{"compound": "paratellurite (tellurium dioxide)", "system": "Gd_Te center", "method": "DD-RSH-CAM", "r_min(Gd–O), charge state q = -1 [Å]": 2.22, "off-center distance of the Gd dopant, charge state -1 [Å]": 0.48}